Simulation summary

At the PBE level, Ge replacing Si in C40 TaSi2 [P6422, hexagonal] (16.7% Ge doping) shows a density of states within about 0.4 eV of the Fermi level of 0.304 states/eV per atom.